{"formula": "Ca2P", "sg": "No. 166", "case": "-1.5% biaxial strain in the (0001) plane, other dimensions held", "xc": "LDA", "electronic density of states near the Fermi level (within about 0.2 eV) [states/eV per atom]": 0.610, "average v_F [10⁵ m/s]": 2.934, "strain-induced change in total energy [meV per atom]": 3.562, "direction-averaged in-plane stress σ_ip (positive for tension) [GPa]": -1.280}
{"formula": "PtSTe", "sg": "No. 156", "xc": "LDA", "electronic density of states near the Fermi level (within about 0.2 eV) [states/eV per atom]": 0.275, "average v_F [10⁵ m/s]": 4.627}